When orthorhombic Mo5Ta3 (#44) (8 GPa) is calculated with DFT-PBEsol, the volume is 15.6 Å³ per atom.